Simulation summary

Within BEEF-vdW, Ni incorporated on the Co sublattice in a sheet of CoAuF6 (1 of 4 replaced) is found to have a total magnetic moment per cell of 13 μ_B and a maximum site-projected spin moment of 2.986 μ_B. A neutral Na monovacancy in AlFeNaH6 (P312) (periodic cell with 72 atoms) was studied in PBEsol, where its total magnetic moment per cell equals 1 μ_B and its maximum site-projected spin moment equals 0.124 μ_B.